Simulation summary

compound & space group & method & result \\
\hline
hexagonal La-Au-Al-Sn compound La$_3$AuAl$_3$Sn$_2$ & P$\bar{6}$2m & r²SCAN & nearest neighbours (Au–Al) 2.81 Å; nearest neighbours (La–Au) 3.05 Å; nearest neighbours (Al–Sn) 3.09 Å \\
Sc5RhIr4 & P4/mmm & r²SCAN & electrons per atom (filled shells, Sc 3d) 1.9; band centre from the Fermi level (filled shells, Sc 3d) -3.07 eV; electrons per atom (filled shells, Rh 4d) 8.4; band centre from the Fermi level (filled shells, Rh 4d) -2.99 eV; electrons per atom (filled shells, Ir 5d) 8.1; band centre from the Fermi level (filled shells, Ir 5d) -3.24 eV \\
rhombohedral palladium selenide (Pd$_3$Se$_2$) & R32 & r²SCAN & states at the Fermi level per eV per atom of its element (Pd 4d) 0.33; states at the Fermi level per eV per atom of its element (Se 4p) 0.33 \\
Fr2RbTaPo4 & I-42m & r²SCAN+rVV10 shifted to the HSE06 gap & calculated onset above band gap 0.02 eV; onset of direct absorption at 10 per μm 2.32 eV; direct absorption at 589 nm 6.4 per μm; efficiency of an ideal solar cell 0.5 μm thick by direct absorption 25.6 % \\